Calculated properties

- bare Mo(110) versus amorphous Si3N4 with 4.3 F and 4.3 NH per nm², initial uptake of Mo(CO)6 with no inhibitor, precursor at 10 Pa: transition-state theory on optB88-vdW//r2SCAN+rVV10 (no better than guessing on published processes) (remark: r2SCAN+rVV10 missed its lab check on sticking probabilities; first steps on ideal surfaces, not a film's selectivity; one patch of a glass that a learned potential made; the slab has a lower form; this approach missed its lab check on selectivity; uptake on Mo(110) may be too high) log10 of the uptake rate on Mo(110) over that on fluorinated Si3N4 (150 °C) 12.3, log10 of the uptake rate on Mo(110) over that on fluorinated Si3N4 (250 °C) 10.6, log10 of the uptake rate on Mo(110) over that on fluorinated Si3N4 (350 °C) 9.5